First-principles data

| crystal | space group | system | theory | remark | electron band mass [m_e] |
|---|---|---|---|---|---|
| Sb$_{2}$Y$_{3}$Al$_{3}$N$_{8}$ | Pm | - | PBE | doubtful | 0.65 |
| ordered Sn$_{0.5}$Ge$_{0.5}$S$_{0.25}$Se$_{0.75}$ | Pm | sheet, 1L nanosheet | rev-vdW-DF2 | - | 0.21 |
| SnSi$_{5}$Ge$_{5}$C | Cm | - | mBJ | doubtful | 0.31 |
| tetragonal Na$_{3}$SbS$_{4}$ | P-42$_{1}$c | - | r2SCAN+D3(BJ) | - | 0.91 |
| ScAlIn2O6 | R3 | - | PBEsol | - | 0.32 |
| WSSe | R3m | - | LAK | - | 0.52 |
| In$_{2}$Ga$_{3}$AlP$_{6}$ | Pm | - | optB88-vdW | - | 0.11 |
| ordered Mg$_{0.5}$Hg$_{0.5}$Se$_{0.25}$S$_{0.75}$ | Fmm2 | - | PBEsol+D3(BJ) | - | 0.14 |
| ZnSnO3 | C2/m | - | PBE | - | 0.16 |
| ordered In$_{0.6}$Ga$_{0.4}$P$_{0.8}$As$_{0.2}$ | R3m | - | LDA | doubtful: the gap is so narrow that the bands may be inverted | 0.03 |
| ordered ZnGe$_{0.5}$Si$_{0.5}$N$_{2}$ | Pc | - | PBE | - | 0.25 |
| ordered Mg$_{0.75}$Zn$_{0.25}$Se | P-43m | - | PBE | - | 0.17 |
| Be2CdZnTe2Se2 | Cm | - | revPBE+D3 | - | 0.17 |
| Sn$_{3}$ZnO$_{4}$ | Pmm2 | sheet, 2L | PBE+D3(BJ) | - | 0.80 |
| Sc2FeCoO6 | R3 | - | PBEsol | - | 5.14 |
| ordered In$_{0.5}$Ga$_{0.5}$S$_{0.5}$Se$_{0.5}$ | P3m1 | - | LDA | - | 0.11 |
| SnPtS$_{4}$ | Imma | - | PBEsol | - | 0.44 |
| ordered Ba$_{0.5}$Sr$_{0.5}$Hf$_{0.5}$Ti$_{0.5}$O$_{3}$ | Pmm2 | - | PBEsol | - | 0.66 |
| ordered In$_{0.4}$Ga$_{0.2}$Al$_{0.4}$As | Cm | - | PBEsol | - | 0.04 |
| ordered PbCd$_{0.5}$Hg$_{1.5}$SeTe$_{2}$ | Cm | - | LAK | - | 0.25 |
| ordered Mg$_{0.75}$Cd$_{0.25}$S | Pm-3m | - | PBE | - | 0.19 |
| orthorhombic GeS | Pnma | sheet, 1L nanosheet | GLLB-SC | - | 0.28 |
| ordered Mg$_{0.8}$Zn$_{0.2}$S$_{0.6}$Se$_{0.4}$ | Cm | - | TASK | doubtful: the result may have an error that comes from the set-up or the analysis | 0.34 |
| SnGeS2Se2 | C2/m | - | r2SCAN+D3(BJ) | - | 0.45 |